HSE06 on r²SCAN geometries run on amorphous InGaZnO4 generated with a cooling rate of 3 K/ps, O atom (bonded to 2 In and 2 Zn at 2.03 to 2.39 Å), defect-free, quenched sample 8 (remark: such values missed their lab check; a learned potential made the glass) finished: ¹⁷O C_Q = 2.38 MHz